Simulation summary

We ran r2SCAN meta-GGA on triclinic Pd13Se2 (space group P-1, triclinic) and found that its E_p,mid/E_p,max of the three principal plasma energies is 0.95, its solar absorptance α_s (flat surface) is 33 %, its luminous transmittance in daylight (10 nm film) is 23 %, its localised surface plasmon Q factor (−ε_1/ε_2) for 633 nm light is 0.47, its reflectivity at 633 nm is 65 % and its reflectance difference between polarizations at 633 nm is 2 points.
When tetragonal LiRhPb4 (space group I4/mcm, tetragonal) is calculated with r²SCAN+rVV10, the E_p,mid/E_p,max of the three principal plasma energies is 0.78, the solar absorptance α_s (flat surface) is 35 %, the luminous transmittance in daylight (10 nm film) is 19 %, the localised surface plasmon Q factor (−ε_1/ε_2) for 1550 nm light is 0.15, the reflectivity at 1550 nm is 71 % and the reflectance difference between polarizations at 1550 nm is 18 points.
We ran r²SCAN+rVV10 on rhombohedral InSb2Te4 (space group R-3m, rhombohedral) and found that its E_p,mid/E_p,max of the three principal plasma energies is 1, its solar absorptance α_s (flat surface) is 38 %, its luminous transmittance in daylight (10 nm film) is 11 %, its localised surface plasmon Q factor (−ε_1/ε_2) for 633 nm light is 0.00, its reflectivity at 633 nm is 59 % and its reflectance difference between polarizations at 633 nm is 4 points.
When rhombohedral Ac3Pt7Cu2 (space group R-3m, rhombohedral) is calculated with r2SCAN meta-GGA, the E_p,mid/E_p,max of the three principal plasma energies is 0.90, the solar absorptance α_s (flat surface) is 42 %, the luminous transmittance in daylight (10 nm film) is 22 %, the localised surface plasmon Q factor (−ε_1/ε_2) for 633 nm light is 0.03, the reflectivity at 633 nm is 57 % and the reflectance difference between polarizations at 633 nm is 14 points.
When orthorhombic BiInO4 (space group Cmmm, orthorhombic) is calculated with r²SCAN+rVV10 (remark: only rough, in a semimetal), the E_p,mid/E_p,max of the three principal plasma energies is 0.91.
We ran r2SCAN meta-GGA on monoclinic V6O13 (space group C2/m, monoclinic) and found that its E_p,mid/E_p,max of the three principal plasma energies is 0.35, its solar absorptance α_s (flat surface) is 72 %, its luminous transmittance in daylight (10 nm film) is 75 %, its localised surface plasmon Q factor (−ε_1/ε_2) for 633 nm light is 0.00, its reflectivity at 633 nm is 23 % and its reflectance difference between polarizations at 633 nm is 9 points.
We ran r²SCAN+rVV10 on Sc3SbTe2 (space group R-3m) and found that its E_p,mid/E_p,max of the three principal plasma energies is 0.94, its solar absorptance α_s (flat surface) is 60 %, its luminous transmittance in daylight (10 nm film) is 50 %, its localised surface plasmon Q factor (−ε_1/ε_2) for 633 nm light is 0.00, its reflectivity at 633 nm is 34 % and its reflectance difference between polarizations at 633 nm is 1 points.
When rhombohedral La2CF (space group R-3m, rhombohedral) is calculated with r2SCAN meta-GGA, the E_p,mid/E_p,max of the three principal plasma energies is 1, the solar absorptance α_s (flat surface) is 59 %, the luminous transmittance in daylight (10 nm film) is 62 %, the localised surface plasmon Q factor (−ε_1/ε_2) for 633 nm light is 0.00, the reflectivity at 633 nm is 21 % and the reflectance difference between polarizations at 633 nm is 3 points.
When tetragonal Sc4CoZn3 (space group P4/mmm, tetragonal) is calculated with r2SCAN meta-GGA, the E_p,mid/E_p,max of the three principal plasma energies is 1, the solar absorptance α_s (flat surface) is 48 %, the luminous transmittance in daylight (200 nm film) is 0.00 %, the localised surface plasmon Q factor (−ε_1/ε_2) for 555 nm light is 0.00, the reflectivity at 555 nm is 43 % and the reflectance difference between polarizations at 555 nm is 0 points.
When Ti3Mn2Rh (space group P4/mmm) is calculated with r2SCAN meta-GGA, the E_p,mid/E_p,max of the three principal plasma energies is 1, the solar absorptance α_s (flat surface) is 42 %, the luminous transmittance in daylight (200 nm film) is 0.00 %, the localised surface plasmon Q factor (−ε_1/ε_2) for 555 nm light is 0.00, the reflectivity at 555 nm is 54 % and the reflectance difference between polarizations at 555 nm is 4 points.
We ran r2SCAN meta-GGA on orthorhombic TiNb5 (space group Cmmm, orthorhombic) and found that its E_p,mid/E_p,max of the three principal plasma energies is 0.83, its solar absorptance α_s (flat surface) is 31 %, its luminous transmittance in daylight (200 nm film) is 0.00 %, its localised surface plasmon Q factor (−ε_1/ε_2) for 555 nm light is 0.01, its reflectivity at 555 nm is 52 % and its reflectance difference between polarizations at 555 nm is 1 points.
We ran r2SCAN meta-GGA on hexagonal BaZnSn (space group P6_3/mmc, hexagonal) and found that its E_p,mid/E_p,max of the three principal plasma energies is 1, its solar absorptance α_s (flat surface) is 55 %, its luminous transmittance in daylight (10 nm film) is 42 %, its localised surface plasmon Q factor (−ε_1/ε_2) for 800 nm light is 0.00, its reflectivity at 800 nm is 51 % and its reflectance difference between polarizations at 800 nm is 15 points.
When orthorhombic TaNb3C4 (space group Cmmm, orthorhombic) is calculated with r2SCAN meta-GGA, the E_p,mid/E_p,max of the three principal plasma energies is 0.98, the solar absorptance α_s (flat surface) is 36 %, the luminous transmittance in daylight (10 nm film) is 43 %, the localised surface plasmon Q factor (−ε_1/ε_2) for 633 nm light is 0.42, the reflectivity at 633 nm is 53 % and the reflectance difference between polarizations at 633 nm is 1 points.
When rhombohedral Y2AgAl3 (space group R-3m, rhombohedral) is calculated with r2SCAN meta-GGA, the E_p,mid/E_p,max of the three principal plasma energies is 0.91, the solar absorptance α_s (flat surface) is 41 %, the luminous transmittance in daylight (10 nm film) is 29 %, the localised surface plasmon Q factor (−ε_1/ε_2) for 633 nm light is 0.23, the reflectivity at 633 nm is 56 % and the reflectance difference between polarizations at 633 nm is 2 points.
We ran r2SCAN meta-GGA on orthorhombic Sr3PtZn3 (space group Imm2, orthorhombic) and found that its E_p,mid/E_p,max of the three principal plasma energies is 0.76, its solar absorptance α_s (flat surface) is 36 %, its luminous transmittance in daylight (200 nm film) is 0.00 %, its localised surface plasmon Q factor (−ε_1/ε_2) for 555 nm light is 0.86, its reflectivity at 555 nm is 62 % and its reflectance difference between polarizations at 555 nm is 30 points.
We ran r2SCAN meta-GGA on cubic Cu7In (space group Fm-3m, cubic) and found that its E_p,mid/E_p,max of the three principal plasma energies is 1, its solar absorptance α_s (flat surface) is 20 %, its luminous transmittance in daylight (10 nm film) is 45 %, its localised surface plasmon Q factor (−ε_1/ε_2) for 633 nm light is 2.23, its reflectivity at 633 nm is 81 % and its reflectance difference between polarizations at 633 nm is 0 points.